| compound | symmetry | case | theory | heat of formation [eV/atom] | experiment |
|---|---|---|---|---|---|
| Li4Ca5C2 | I4/mmm | - | r2SCAN+rVV10 | 0.09 | - |
| Y2FeGa6 | Fm-3m | - | PBE | -0.51 | - |
| LaRu2Zn2 | P4/nmm | - | r2SCAN | -0.08 | - |
| KAgF5 | P21 | - | r2SCAN | -1.65 | - |
| Mg5Tl | Cm | no spin | r2SCAN | 0.00 | - |
| Mn3TaO6 | P1 | - | r2SCAN+U | -2.45 | - |
| calomel (mercury(I) chloride) | - | - | r2SCAN+D3 | -0.74 | formation enthalpy -265.4 kJ/mol for Hg2Cl2 (298 K) |
| SrCa2Se2S | I4mm | - | vdW-DF-cx | -2.14 | - |
| plumboselite (Pb3O2(SeO3)) | - | - | r2SCAN+rVV10 | -1.17 | - |
| Cs2Zn3Nb2S9 | P1 | - | r2SCAN | -1.14 | - |
| MgIn2Cl4 | I-42d | - | PBE | -1.26 | - |
| NaAl2F7 | Cmcm | - | r2SCAN | -3.71 | - |